| crystal | symmetry | case | functional | remark | result | observed |
|---|---|---|---|---|---|---|
| chromium nickel arsenide CrNi3As2 | Ibam | fixed CrPd3As2 cell | r2SCAN+rVV10 | - | total magnetic moment per atom 0.66 Bohr magnetons per atom | - |
| NbSe2Cl2 | - | sheet, -2% uniaxial strain in its plane, at right angles to a shortest lattice vector | hybrid DFT (HSE06) | - | electron affinity 3.72 eV | - |
| Sc4Sb2PSe | P4/mmm | - | DFT (LDA) | - | density of states N(E) averaged over approximately EF ± 0.2 eV 0.295 states/eV per atom | - |
| TiNiGe half-Heusler | - | under uniaxial strain of +0.8% in the [111] direction | DFT (r2SCAN) | - | cell volume per atom 14.8 Å3/atom | - |
| Co-Ti-Cu compound Co2TiCu2 | R-3m | - | EAM (force field) | - | bulk modulus B0 129 GPa | - |
| AlNi | C2/m | +1.5% biaxial strain in the (001) plane | DFT (LDA) | - | density of states N(E) averaged over approximately EF ± 0.2 eV 0.427 states/eV per atom | - |
| CTe2 | Pbcn | -1.2% biaxial strain in the (001) plane | rVV10 | - | harmonic average of the effective mass of holes over crystal directions 0.263 m_0; E_strained − E_unstrained 0.563 meV/atom; average in-plane normal stress (+ tensile, − compressive) -0.225 GPa | - |
| Ag2Se (silver selenide) | Cmcm | fixed Ag2S cell | OFR2 | - | harmonic average of the effective mass of holes over crystal directions 0.419 m_0 | unstrained Ag2Se (P212121): hole mass 0.54 m_e |
| Ti-Pd compound Ti3Pd4 | I4/mmm | - | PET-OMat-S (machine-learned potential) | doubtful: the cell is unstable against strain in DFT | modulus of rigidity (Hill average) 46.33 GPa; VRH Young's modulus 125.7 GPa; elastic tensor component C11 172.6 GPa; elastic tensor component C12 143.9 GPa; elastic tensor component C13 119.7 GPa; elastic tensor component C33 198.6 GPa | - |
| copper scandium tin selenide CuScSnSe4 | Imma | - | PET-OMat-S (machine-learned potential) | - | modulus of rigidity (Hill average) 23.87 GPa; VRH Young's modulus 63.00 GPa; VRH Poisson's ratio 0.320; polycrystalline longitudinal elastic wave velocity vl 4.122 km/s; aggregate shear-wave velocity VS 2.122 km/s; elastic-constant Debye temperature TD 244.2 K | - |
| rubidium iron hydride Rb3FeH6 | Fm-3m | - | DFT-PBEsol | - | modulus of rigidity (Hill average) 12.66 GPa; VRH Young's modulus 32.45 GPa; elastic tensor component C11 51.20 GPa; elastic tensor component C12 11.65 GPa; elastic tensor component C44 9.31 GPa; max. atomic spin moment ms 0.930 μB | - |
| Pu4As3P | Pm-3m | (001) plane strained biaxially by +1.5% | DFT (r2SCAN) | doubtful: the cells may be in different spin or electronic states, so their differences needn't come from the stated change | total magnetic moment per atom 2.50 Bohr magnetons per atom | - |
| Zn2HgSe2Te | Cm | - | PET-OMat-S (machine-learned potential) | - | bulk modulus B0 46 GPa | - |
| Ru-Rh-Ni compound Ru7Rh2Ni | P3m1 | (0001) plane strained biaxially by -4.5% | MACE-MPA-0 (machine-learned potential) | - | E_strained − E_unstrained 136.7 meV/atom; average in-plane normal stress (+ tensile, − compressive) -38.37 GPa | - |
| manganese tantalum oxide MnTaO4 | P2/c | - | DFT-PBEsol | - | ⟨d⟩ from the Mn site to its 6 NNs 1.998 Å | - |
| In4AlP3SbAs | Cm | P1 order with 67% unlike pairs | hybrid DFT (HSE06) | - | energy relative to the ordered Cm structure 3.517 meV/atom | - |
| NpBr4 (neptunium tetrabromide) | I41/amd | (100) plane strained biaxially by +2.25% | DFT (r2SCAN) | - | total magnetic moment per atom 0.60 Bohr magnetons per atom | - |
| SiGe4 | R-3m | pressure: 4.5 GPa | DFT (r2SCAN) | - | harmonic average of the effective mass of holes over crystal directions 0.109 m_0 | - |
| C14H14N4O4 | P-1 | at 1 GPa | RS-DDH | - | calculated energy gap 4.37 eV | - |
| mercury beryllium sulfide Hg3BeS4 | R3m | - | TASK | - | conduction-band effective mass 0.13 m_0 | - |
| Co-Au compound CoAu5 | P4/mmm | - | rev-vdW-DF2+SOC | - | total magnetic moment per atom 0.29 Bohr magnetons per atom | - |
| Cd3Hg4STe6 | R3m | - | PET-OMAD-S (machine-learned potential) | - | elastic tensor component C44 10.47 GPa; VRH Poisson's ratio 0.366; polycrystalline longitudinal elastic wave velocity vl 2.900 km/s; aggregate shear-wave velocity VS 1.333 km/s; elastic-constant Debye temperature TD 139.4 K | - |
| Ta-Rh-Cu compound TaRhCu4 | F-43m | - | SevenNet-l3i5 (machine-learned potential) | - | polycrystalline longitudinal elastic wave velocity vl 4.858 km/s; aggregate shear-wave velocity VS 1.998 km/s; elastic-constant Debye temperature TD 288.0 K | - |
| NaMnAsO4 | I-4 | UUD spin structure | PBEsol+SOC | - | total magnetic moment per atom 0.24 Bohr magnetons per atom | - |
| strontium magnesium lanthanum oxide SrMgLa2O5 | Immm | - | MACE-MPA-0 (machine-learned potential) | without LO-TO splitting | ω_max(Γ) 694 cm⁻¹ | - |
| C5H4F2OS2 | C2/c | - | SevenNet-0+D3(BJ) (machine-learned potential) | - | modulus of rigidity (Hill average) 4.22 GPa; VRH Young's modulus 11.27 GPa; VRH Poisson's ratio 0.334 | - |
| CsAuHgSe2 | Cmme | - | DFT (r2SCAN) | - | modulus of rigidity (Hill average) 6.55 GPa; VRH Young's modulus 17.57 GPa; VRH Poisson's ratio 0.342; polycrystalline longitudinal elastic wave velocity vl 1.958 km/s; aggregate shear-wave velocity VS 0.960 km/s | - |
| Ni-Cu-Ag-Ga compound Ni6CuAgGa4 | I4/mmm | (100) plane strained biaxially by +3% | DFT (r2SCAN) | - | cell volume per atom 12.5 Å3/atom | - |
| Ir-Pd compound Ir5Pd | Cmmm | - | SevenNet-l3i5 (machine-learned potential) | - | cell volume per atom 14.7 Å3/atom | - |
| CaTiH4 | R-3m | on the lattice of SrTiH4 | optB88-vdW | - | density of states N(E) averaged over approximately EF ± 0.2 eV 0.386 states/eV per atom | - |
| cadmium vanadium oxide Cd2V3O8 | C2/m | - | DFT-PBEsol | - | total magnetic moment per atom 0.23 Bohr magnetons per atom | - |
| Nb-Al-Mo compound Nb4Al3Mo2 | P-3m1 | - | hybrid DFT (HSE06) | - | E_form -0.17 eV per atom | - |